With HSE, we obtain for Sr substituting for U in USi3 [Pm-3m] (1 in 8) an electronic density of states near the Fermi level (within about 0.4 eV) of 0.480 states/eV per atom.
Calculations on the (10-10) Sc2ZnAl3 surface [P6_3/mmc] (4.6 Å film) with HSE yield an electron work function of 3.72 eV.
With SCAN, we obtain for Zn substituting for Al in AlB2 [P6/mmm] (1 in 8) (remark: doubtful: it includes the strain energy of another functional's geometry) a substitution energy of 0.81 eV.
Calculations on the (101) surface of Ta3Mo2Fe [P4/mmm] (9.0 Å film) with LDA yield an electronic density of states near the Fermi level (within about 0.2 eV) of 0.932 states/eV per atom, a spin polarisation near the Fermi level of 4.10 % and a max. atomic spin moment ms of 0.705 μB.
Calculations on a neutral S-on-Se antisite defect (site 1 of 2) in Se2S [P2_1] (48-atom cell) with r2SCAN+D3(BJ) yield an average outward displacement of the defect's nearest neighbors of -0.066 Å and a maximum atomic displacement in the host lattice of 0.091 Å.
With r²SCAN, we obtain for Ti substituting for Sb (site 2 of 4) in a sheet of In2Sb4Se4Te5 (1 in 8) (remark: doubtful) an electron work function of 4.47 eV.
With LDA, we obtain for Ni8Sb [I4/mmm] an electronic density of states near the Fermi level (within about 0.4 eV) of 1.588 states/eV per atom, a spin polarisation near the Fermi level of -17.90 % and a max. atomic spin moment ms of 0.234 μB.
Calculations on Ba2SiSeS4 [Cm] with HSE (remark: doubtful: it includes the strain energy of another functional's geometry) yield an E_mix (ref. Ba2SiSe5 and Ba2SiS5, both Cm) of 7.757 meV/atom.
With r²SCAN, we obtain for a neutral Ba self-interstitial in CsBaIrH6 [F-43m] (72-atom cell) (remark: doubtful: the moment doesn't fit the electron count, so bands are partly filled on this k-mesh) a net μ_spin per cell of 1.054 μB and a max. atomic spin moment ms of 0.045 μB.
With HSE, we obtain for the (010) BaSn2Te3 surface [C2/c] (9.9 Å film) an E_vac − E_VBM of 4.42 eV.
Calculations on a neutral Sc-on-Y antisite defect (site 2 of 2) in Y3Sc4N7 [R-3m] (42-atom cell, from the pure elements) with LDA (remark: doubtful: it includes the strain energy of another functional's geometry) yield a defect formation enthalpy ΔHf of -0.15 eV.
With r²SCAN, we obtain for S substituting for O (site 2 of 3) in LiLa2MoO6 [P2_1/c] (1 in 24) a net μ_spin per cell of 4 μB and a max. atomic spin moment ms of 0.558 μB.
With r2SCAN+rVV10, we obtain for Co4Pd3 [P3m1] (remark: doubtful: it includes the strain energy of another functional's geometry) a heat of formation of 0.07 eV per atom.
Calculations on GaAl4P4Sb [C2] with r2SCAN+D3(BJ) yield a directionally averaged hole effective mass (harmonic mean) of 0.382 mₑ.
Calculations on a slab model of the (100) surface of IrB (about 8 Å thick, with Rh for the outermost Ir) with TM yield an electronic density of states near the Fermi level (within about 0.2 eV) of 0.550 states/eV per atom.
With SCAN, we obtain for a neutral missing S atom in aphthitalite (K3NaS2O8) (28-atom cell) a net μ_spin per cell of 6 μB and a max. atomic spin moment ms of 1.420 μB.
Calculations on Ba3SrSe3Te [Pmmm] with GGA-PBEsol yield a θD^el of 211.5 K.
With r²SCAN, we obtain for Co2AlSi2 [P-3m1] a cell length a of 3.893 Å and a length of lattice vector c of 4.583 Å.
With AM05, we obtain for Sc2InAl2N5 [Imm2] (remark: doubtful: it includes the strain energy of another functional's geometry) a heat of formation of -1.32 eV per atom.
Calculations on the (11-20) Mg3Pd surface [P6_3/mmc] (9.2 Å film) with LDA yield an electron work function of 3.99 eV.
Calculations on Sn2Ge2Si9C [Cm] with LDA (remark: doubtful: it includes the strain energy of another functional's geometry) yield a heat of formation of 0.18 eV per atom.
Calculations on the (11-20) LaAu2ZnAl2 surface [P-3m1] (4.4 Å film) with GGA-PBEsol yield a surface formation energy of 1.13 J/m².
Calculations on Mg substituting for Ga (site 7 of 7) in Ga7P4As3 [Cm] (1 in 14) with GGA-PBEsol yield a substitution energy of 0.61 eV.
Calculations on K2NaGaH6 [Fm-3m] with PET-OMAD-S (machine-learned potential) yield a volume of 13.0 Å³ per atom.
Calculations on the (010) Au3Sn2Bi surface [P2_1/m] (4.2 Å film) with GGA-PBEsol yield an electronic density of states near the Fermi level (within about 0.2 eV) of 0.407 states/eV per atom.
With r2SCAN-L, we obtain for Sn2BiSbSe5 [Cm] (remark: doubtful: it includes the strain energy of another functional's geometry) a heat of formation of -0.34 eV per atom.
With HISS, we obtain for BaHfV2O8 [P-3m1] a computed largest gap near EF of 5.416 eV and a computed HOMO-LUMO energy gap ΔEHL of 5.416 eV.
With r2SCAN+D3(BJ), we obtain for an atomically thin sheet of TaWS3Se [Pm] (1 layer) a cleavage energy Ecl of 0.47 J/m².
Calculations on KBH4 [P42/nmc] with HISS yield a computed VBM–CBM gap of 8.05 eV.
With SCAN+rVV10, we obtain for the (110) MgLa2Zn surface [Fm-3m] (13.4 Å film) (remark: doubtful: it includes the strain energy of another functional's geometry) a surface formation energy of 0.89 J/m².
Calculations on Bi substituting for Ge in Ba2Ga3Al4Ge [P-4m2] (1 in 4) with LDA (remark: doubtful: it includes the strain energy of another functional's geometry) yield a substitution energy of 0.73 eV.
Calculations on Pb4SeTe2S [Cmmm] with TASK (remark: doubtful) yield a conduction-band effective mass of 0.20 mₑ.